Simulation summary

Crystal, Symmetry, System, Theory, Remark, Result
Mg6GeO8, Fm-3m, Mg vacancy, hybrid DFT (HSE06), -, (2+/+) CTL above the VBM 0.32 eV; (2+/+) CTL below the CBM 5.86 eV; (+/−) CTL above the VBM 1.36 eV; (+/−) CTL below the CBM 4.82 eV; (−/2−) CTL above the VBM 1.63 eV; (−/2−) CTL below the CBM 4.55 eV
CaMg2As2 (calcium magnesium arsenide), P-3m1, As vacancy, hybrid DFT (HSE06), further charges may be stable, (2+/+) CTL above the VBM 0.10 eV; (2+/+) CTL below the CBM 1.81 eV; (+/0) CTL above the VBM 1.88 eV; donor ionization energy (+/0) 0.03 eV
barium hexafluoroiridate(IV), R-3, "neutral Ba vacancy, μ_Ba at the Ba-rich limit", DFT (r2SCAN), -, defect formation enthalpy ΔHf 10.47 eV
LuAgP2S6, P-31c, -, r2SCAN+rVV10, -, layer strain upon isolation from the bulk 0.0 %; interlayer distance in the bulk crystal 6.48 angstrom; min. interlayer contact length 3.74 angstrom
cobalt orthoborate kotoite, -, "(010) face, top layer O, then half a plane of B, 2 O and 3 Co", r2SCAN+U, -, E_surf 1.30 J/m²
Pb0.745Ba0.255S, Fm-3m, randomly mixed alloy, r2SCAN+rVV10, -, average lead–sulfur nearest-neighbour (NN) separation 3.01 angstrom; average barium–sulfur nearest-neighbour (NN) separation 3.11 angstrom
cubic hafnium tungstate, -, Nb incorporated on the Hf sublattice, r2SCAN with HSE06 band edges, further charges may be stable, no. of unpaired electrons for defect charge +1 0.00; no. of unpaired electrons for defect charge 0 1; no. of unpaired electrons for defect charge -1 2; no. of unpaired electrons for defect charge -2 3
intermetallic Cu9Ga4, P-43m, single phosphorus impurity atom, DFT (r2SCAN), it replaces Cu, enthalpy of solution at saturation 1.06 eV; ΔV on adding the solute 2.3 Å³ per solute atom
PdGa, P213, "(111) surface, ending in half a plane of Ga over Pd and, on the other side, ending in half a plane of Ga over 3 Pd", DFT (r2SCAN), -, avg. surface energy γs 1.38 J/m²; average tensile surface stress (τ11 + τ22)/2 0.9 N/m
stibivanite-2O (VSb2O5), -, "neutral Sb vacancy, μ_Sb at the Sb-rich limit", r2SCAN+U, -, change in total magnetic moment 1 μB
zircon-type ZrSiO4, -, La incorporated on the Zr sublattice paired with F incorporated on the O sublattice, DFT (r2SCAN), F_O–La_Zr(-2) has rearranged away from the named sites; the host may rearrange around F_O–La_Zr(-2), (0/2−) CTL above the VBM 4.89 eV
BaSrMgAsP, Cmc21, "(010) face, top layer Ba, then As", r2SCAN+rVV10, -, E_surf 0.83 J/m²
Cu2InAlTe4, I-42m, Mg on Cu's site, hybrid DFT (HSE06), further charges may be stable, (+/0) CTL above the VBM 1.17 eV; donor ionization energy (+/0) 0.02 eV
wurtzite-derived Zn2PN3, -, "neutral N vacancy, 8b site (0.14, 0.2, 0.4), under N-rich conditions", DFT (r2SCAN), -, defect formation enthalpy ΔHf 3.71 eV
scandium trialuminide, R-3m, "(10-11) face, top layer Sc, then Al and, on the other side, top layer ScAl, then Sc", DFT (r2SCAN), -, avg. surface energy γs 1.36 J/m²; average tensile surface stress (τ11 + τ22)/2 1.4 N/m
α-Si3N4, P31c, interstitial O, r2SCAN with HSE06 band edges, -, no-phonon line energy for electron trapping by the defect in charge state 0 3.28 eV; E_rel (e⁻ capture at q = 0) 3.64 eV
intermetallic CaIn, I4/mmm, "(001) face, top layer half a plane of Ca, then Ca", DFT (r2SCAN), -, direction-averaged surface stress (tensile positive) 0.3 N/m
ZrCuSiAs-type LaZnAsO, P4/nmm, O-on-As antisite, hybrid DFT (HSE06), -, (+/−) CTL above the VBM 0.89 eV; (+/−) CTL below the CBM 0.42 eV
Ba2BiIrO6, P-1, -, DFT (r2SCAN), -, net magnetic moment μ 0.00 Bohr magnetons per atom
m-hafnium oxide, -, Y incorporated on the Hf sublattice paired with Sr incorporated on the Hf sublattice, hybrid DFT (HSE06), the host may rearrange around Sr_Hf–Y_Hf(-1), net spin magnetic moment ms at defect charge -1 0 μB
wurtzite manganese selenide, -, "neutral Se vacancy, μ_Se at the Se-rich limit", DFT (r2SCAN), -, defect formation enthalpy ΔHf 4.08 eV
intermetallic EuHg, Pm-3m, "(110) face, top layer EuHg, then EuHg", DFT (r2SCAN), -, out-of-plane displacement of outer europium atoms (positive away from the slab centre) 0.00 angstrom; out-of-plane displacement of outer mercury atoms (positive away from the slab centre) -0.14 angstrom
zinc oxide, -, Mg incorporated on the Zn sublattice paired with Cl incorporated on the O sublattice, hybrid DFT (HSE06), shallow levels aren't counted, sole stable charge state q 1 e
double perovskite NaBa2ReO6, -, "(100) face, top layer half a plane of Ba, then O", DFT (r2SCAN), -, out-of-plane displacement of outer barium atoms (positive away from the slab centre) -0.44 angstrom
HgGa2I2, R-3m, -, hybrid DFT (HSE06), -, calculated band gap of the monolayer 1.05 eV
CuGa3As2Se2, P-4m2, Ga-on-Cu antisite, hybrid DFT (HSE06), further charges may be stable, (2+/+) CTL above the VBM 0.94 eV; (2+/+) CTL below the CBM 0.03 eV; (+/0) CTL above the VBM 0.97 eV; donor ionization energy (+/0) 0.00 eV
Mg3CdTe4 (magnesium cadmium telluride), P-43m, "(100) face, top layer Mg (out of MgCd), then 2 Te, from the bulk band edges", r2SCAN+rVV10, -, ionization potential 7.08 eV
Ga5P3Se3, Pmm2, "N incorporated on the Se sublattice, Wyckoff position 2h (0.5, 0.34, 0.73)", r2SCAN with HSE06 band edges, further charges may be stable, full width at half maximum of the emission band at 300 K for electron capture at charge 0 0.37 eV
HZO, Pc, "Sr incorporated on the Hf sublattice paired with Sc incorporated on the Hf sublattice, compositionally ordered alloy", PBE0, the host may rearrange around Sc_Hf–Sr_Hf(+1), (+/0) CTL above the VBM 1.04 eV
CaAs2O6, P-31m, native O interstitial, DD-RSH-CAM, -, (+/0) CTL above the VBM 3.21 eV; donor ionization energy (+/0) 4.46 eV; (0/2−) CTL above the VBM 6.43 eV; (0/2−) CTL below the CBM 1.25 eV
La2Mn3Cu9P7 (lanthanum manganese copper phosphide), P-6, "(11-20) face, top layer Mn (out of MnCu), then P and, on the other side, top layer Cu (out of MnCu), then Cu", DFT (r2SCAN), -, avg. surface energy γs 1.19 J/m²; average tensile surface stress (τ11 + τ22)/2 0.6 N/m
HgCd2Te3 (mercury cadmium telluride), Cmc21, native Cd interstitial, r2SCAN+rVV10 with HSE06 band edges, further charges may be stable, no. of unpaired electrons for defect charge +2 0.00; no. of unpaired electrons for defect charge +1 1